Computed values

bixbyite In2O3 [Ia-3], Tc on In's site, charge +2, spin 1, on the In site with 6 O at a mean 2.19 Å, about C2 symmetry, nucleus: In with 6 O at 2.10 to 2.37 Å, 3.41 Å from the atom with the most spin, mean of 2 alike; PBEsol on HSE06 geometries; quadrupolar coupling constant C<sub>Q</sub> of ¹¹⁵In: -80.8 MHz; atomic spin population (Voronoi partitioning): 0.004 electrons